Calculated properties

Within rev-vdW-DF2, the reaction cyclo[C(CH2CH3)CH(O)CHCHCHCH]* → PhEt* + O* on Ru(10-11) (PhEt: ethylbenzene) (remark: this method missed its lab check) is found to have an activation energy from the adsorbed reactant of 0.45 eV.